DFT results

OH adlayer on the Al/Cu-terminated (001) surface of η2-CuAl (axis setting b < c < a), 1.23 nm² cell / optB88-vdW//rev-vdW-DF2 (remark: not checked against measurements; the surface itself rearranges; lies above a mixture of thinner and denser layers in rev-vdW-DF2) / mean formation energy per adsorbate (2.4 per nm², against H2O(g) and H2(g)) -1.61 eV
atomic O adlayer on the Al/Cu-terminated θ-CuAl2(101) surface, 1.41 nm² cell / optB88-vdW//rev-vdW-DF2 (remark: not checked against measurements; the surface itself rearranges; lies above a mixture of thinner and denser layers in rev-vdW-DF2) / mean formation energy per adsorbate (6.4 per nm², against O2(g)) -4.24 eV / mean formation energy per adsorbate (8.5 per nm², against O2(g)) -4.41 eV / mean formation energy per adsorbate (10.7 per nm², against O2(g)) -4.42 eV
adlayer of Al(CH3) on the Al-terminated (110) surface of D0₂₃-type ZrAl3, 1.47 nm² cell / rev-vdW-DF2 (remark: not checked against measurements) / mean formation energy per adsorbate (0.7 per nm², against Al(s), CH4(g) and H2(g)) 0.15 eV / mean formation energy per adsorbate (4.1 per nm², against Al(s), CH4(g) and H2(g)) 0.10 eV / mean formation energy per adsorbate (5.4 per nm², against Al(s), CH4(g) and H2(g)) 0.09 eV / mean formation energy per adsorbate (8.2 per nm², against Al(s), CH4(g) and H2(g)) 0.20 eV / mean formation energy per adsorbate (9.5 per nm², against Al(s), CH4(g) and H2(g)) 0.33 eV / mean formation energy per adsorbate (10.2 per nm², against Al(s), CH4(g) and H2(g)) 0.41 eV
an adlayer of Cp on Rh(100), 1.82 nm² cell / rev-vdW-DF2 (remark: not checked against measurements; a forced packing, past saturation) / mean formation energy per adsorbate (3.9 per nm², against CH4(g) and H2(g)) 4.19 eV
OH* on Ir(100), 1.19 nm² cell / r2SCAN+rVV10//rev-vdW-DF2 (remark: at best metastable in rev-vdW-DF2) / mean formation energy per adsorbate (15.1 per nm², against H2O(g) and H2(g)) -0.07 eV
N(CH3)2 adsorbed on Al/Ru-terminated RuAl(110), 1.01 nm² cell / rev-vdW-DF2 (remark: not checked against measurements; the surface itself rearranges; a forced packing, past saturation) / mean formation energy per adsorbate (6.9 per nm², against CH4(g), NH3(g) and H2(g)) 2.47 eV
an adlayer of N(CH3)2 on Al-terminated Ni2Al3(10-11), 1.21 nm² cell / optB88-vdW//rev-vdW-DF2 (remark: not checked against measurements; the surface itself rearranges; may be far too high, as forms that rebuild the surface were set aside) / mean formation energy per adsorbate (6.6 per nm², against CH4(g), NH3(g) and H2(g)) 1.62 eV